[DFT (PBEsol)] CdO8Sn2Zn3 [Pm], -2.4% uniaxial strain along [001]: distance from Cd to its farthest first-shell neighbor = 2.298 Å, average transverse strain = 0.614 %
[DFT (PBEsol)] MgCd3Te4 [Cm], +1.2% biaxial strain in the (010) plane: distance from Cd to its farthest first-shell neighbor = 2.823 Å, strain perpendicular to the (010) plane = -1.175 %